Task: estimate the PBEsol result for Ag substituting for Mg in antifluorite Mg2Ge [Fm-3m] (1 in 32) (remark: doubtful).
Answer: substitution energy E_sub 0.65 eV

Task: estimate the SevenNet-l3i5 (machine-learned potential) result for a S atom occupying a Se lattice site (S_Se) (10-fold site) in Y2Se2HI [Pmm2] (1 in 8) (remark: doubtful: it relaxed to a cell whose proportions differ from the given one's by over 8%).
Answer: substitution energy E_sub -0.25 eV

Q: What does LDA give for a S atom occupying a N lattice site (S_N) (next to 1 Si) in zinc silicon nitride [R3m] (1 in 14)?
A: The substitution energy E_sub is 2.47 eV.

Q: What does SevenNet-l3i5 (machine-learned potential) give for a P atom occupying a S lattice site (P_S) in ThSiS [I4/mmm] (1 in 10)?
A: The substitution energy E_sub is 1.37 eV.

Task: estimate the MACE-MPA-0 (machine-learned potential) result for a La atom occupying a Zr lattice site (La_Zr) in anatase-type zirconium dioxide (1 in 18).
Answer: substitution energy E_sub 1.28 eV

Task: estimate the PET-OMAD-S (machine-learned potential) result for a Si atom occupying a Sb lattice site (Si_Sb) (site 2 of 2) in ordered Sb2Se1.5Te1.5 [P-1] (1 in 12) (remark: doubtful: it includes the strain energy of another functional's geometry).
Answer: substitution energy E_sub 0.50 eV

Q: What does PBE give for a S atom occupying a N lattice site (S_N) (next to 3 Hf and 3 Zr) in Hf2Zr2CN3 [R3m] (1 in 12)?
A: The substitution energy E_sub is 2.44 eV.

Task: estimate the PBEsol result for a F atom occupying an O lattice site (F_O) (site 1 of 4) in BST50 [Amm2] (1 in 18).
Answer: substitution energy E_sub -0.62 eV

Q: What does PBE give for a Ga atom occupying a Si lattice site (Ga_Si) (site 6 of 9) in ordered Ge0.1Si0.9 [Cm] (1 in 27)?
A: The substitution energy E_sub is 0.63 eV.

Task: estimate the PBE+D3(BJ) result for an O atom occupying a S lattice site (O_S) (site 2 of 2) in 4H-tin(IV) sulfide [P6_3mc] (1 in 16).
Answer: substitution energy E_sub -1.10 eV

Q: What does PBEsol give for Au substituting for Co in NbCo2 [Fd-3m] (1 in 16)?
A: The substitution energy E_sub is 1.02 eV.

Task: estimate the LDA result for an As atom occupying a S lattice site (As_S) (next to 3 Mo) in WMoS2Te2 [P3m1] (1 in 8) (remark: doubtful: it includes the strain energy of another functional's geometry).
Answer: substitution energy E_sub 1.66 eV

Q: What does PBEsol give for a Co atom occupying a vanadium lattice site (Co_V) in VNbS4 [P-6m2] (1 in 4) (remark: doubtful: it includes the strain energy of another functional's geometry)?
A: The substitution energy E_sub is 1.78 eV.

Task: estimate the PET-MAD-S 1.6 (machine-learned potential) result for Al substituting for Zn in HgZnTe2 [R3m] (1 in 7).
Answer: substitution energy E_sub 0.07 eV

Task: estimate the vdW-DF-cx result for an In atom occupying a Si lattice site (In_Si) in ordered Sn0.5Si0.5O2 [Cmmm] (1 in 4) (remark: doubtful: it includes the strain energy of another functional's geometry).
Answer: substitution energy E_sub 4.49 eV

Task: estimate the PBE result for Sb substituting for Si in Ge3Si3N8 [P31c] (1 in 6).
Answer: substitution energy E_sub 6.08 eV

Task: estimate the PBEsol result for a Pb atom occupying a Ga lattice site (Pb_Ga) (site 3 of 4) in Ga6P5As [R3] (1 in 12) (remark: doubtful: it includes the strain energy of another functional's geometry).
Answer: substitution energy E_sub 1.97 eV

Task: estimate the PBE+D3 result for a Cl atom occupying a Se lattice site (Cl_Se) in CdHgSeTe [R3m] (1 in 7) (remark: doubtful: it includes the strain energy of another functional's geometry).
Answer: substitution energy E_sub 0.17 eV

Q: What does PBEsol give for an In atom occupying a Si lattice site (In_Si) in NbSiC2 [R3m] (1 in 7)?
A: The substitution energy E_sub is 1.49 eV.

Task: estimate the r2SCAN result for an In atom occupying a Ca lattice site (In_Ca) in Pd5CaSe [P4/mmm] (1 in 4).
Answer: substitution energy E_sub 0.17 eV

Q: What does PBE give for Al substituting for Zn in CdZnSSe [R3m] (1 in 7)?
A: The substitution energy E_sub is 0.39 eV.

Task: estimate the LAK result for an Au atom occupying a Pd lattice site (Au_Pd) in PdCoSi4 [P4/mmm] (1 in 4) (remark: doubtful: it includes the strain energy of another functional's geometry).
Answer: substitution energy E_sub 1.37 eV

Task: estimate the PBEsol result for an As atom occupying a Si lattice site (As_Si) in dizirconium silicide [I4/mcm] (1 in 8).
Answer: substitution energy E_sub -0.62 eV

Task: estimate the rev-vdW-DF2 result for a Cl atom occupying a Se lattice site (Cl_Se) (site 1 of 4) in MoSeTe [Pm] (1 in 8).
Answer: substitution energy E_sub -0.59 eV

Q: What does PBE give for a Br atom occupying a Te lattice site (Br_Te) in a sheet of gallium(II) telluride (1 in 18)?
A: The substitution energy E_sub is 0.37 eV.

Q: What does PET-OMat-S (machine-learned potential) give for a Si atom occupying an As lattice site (Si_As) (5-fold site) in HfZrAs3Se [Cmm2] (under +3% of biaxial strain in the (110) plane (on the ordered crystal's own axes), 1 in 12)?
A: The substitution energy E_sub is 1.36 eV.

Q: What does r2SCAN give for a S atom occupying a Cl lattice site (S_Cl) in table salt (1 in 16)?
A: The substitution energy E_sub is 3.77 eV.

Task: estimate the SCAN result for a Sb atom occupying a Si lattice site (Sb_Si) (next to 3 C) in GeSi3C3Sn [P3m1] (1 in 12) (remark: doubtful: it includes the strain energy of another functional's geometry).
Answer: substitution energy E_sub 2.37 eV

Task: estimate the PET-OMat-S (machine-learned potential) result for As substituting for Si (next to 2 Si, 4 Ti and 2 Zr) in ZrTi3Si8 [Amm2] (1 in 24).
Answer: substitution energy E_sub 0.29 eV

Task: estimate the SevenNet-0 (machine-learned potential) result for a Ta atom occupying a Sn lattice site (Ta_Sn) in SnSi2Ge3 [P3m1] (1 in 4).
Answer: substitution energy E_sub 1.67 eV

Q: What does PBE give for a Zn atom occupying a Mn lattice site (Zn_Mn) in Sc2MnSe4 [I4_1/amd] (1 in 4)?
A: The substitution energy E_sub is -0.40 eV.

Task: estimate the r2SCAN result for an In atom occupying a Si lattice site (In_Si) in ordered Si0.5Ge0.5 [P-6m2] (1 in 18) (remark: doubtful: it includes the strain energy of another functional's geometry).
Answer: substitution energy E_sub 0.92 eV